First-principles data

1. triclinic Li2PbNpCl8 (space group P-1): HSE06 calculated Eg 2.93 eV
2. tetragonal InPaV2O8 (space group I-4): HSE06 calculated Eg 2.18 eV
3. rhombohedral CdInSbSe (space group R3m): HSE06 calculated Eg 0.44 eV
4. tetragonal Ti2FeNiBi2 (space group I-42d): HSE06 calculated Eg 0.00 eV
5. CaSc2Te4 (space group Cmcm): HSE06 calculated Eg 0.62 eV
6. trigonal Nb3Fe8Ga (space group P3m1): r2SCAN calculated Eg 0.00 eV
7. Ce2ReN3 (space group Immm): HSE06 calculated Eg 0.00 eV
8. tetragonal Ba2MnF6 (space group I4/mmm): HSE06 calculated Eg 5.14 eV
9. triclinic Cu4P3Se4 (space group P-1): HSE06 calculated Eg 1.69 eV
10. monoclinic Y6GeSi2S3 (space group C2/m): HSE06 calculated Eg 0.00 eV
11. orthorhombic Y4CuSe3 (space group Cmmm): HSE06 calculated Eg 0.00 eV
12. monoclinic C5H10F2N2 (space group C2/c): HSE06 calculated Eg 6.80 eV
13. Hf2Pt2GaBi (space group I-42d): HSE06 calculated Eg 1.10 eV
14. monoclinic Mg5NiO6 (space group C2/m): HSE06 calculated Eg 5.64 eV
15. monoclinic Ca3Mg2Sb4 (space group C2/m): HSE06 calculated Eg 0.00 eV
16. monoclinic LiCdCoF6 (space group C2/c): HSE06 calculated Eg 3.86 eV
17. triclinic SrAl2B28 (space group P1): r2SCAN calculated Eg 1.00 eV
18. Nd2SiO4Se (space group Pbcm): HSE06 (remark: 4f levels left out) calculated Eg 3.63 eV
19. orthorhombic Sr2RhPdIn4 (space group Amm2): r2SCAN calculated Eg 0.00 eV
20. perovskite PbRuO3 (space group Pnma): HSE06 calculated Eg 0.00 eV
21. Ag8Se6S (space group Pm-3): HSE06 calculated Eg 0.80 eV
22. Cu3GeSe2S2 (space group C2): r2SCAN calculated Eg 0.00 eV
23. orthorhombic C10H10Br2CdN2 (space group Pnnm): HSE06 calculated Eg 3.99 eV
24. monoclinic C12H10N2S2 (space group P21): HSE06 calculated Eg 3.52 eV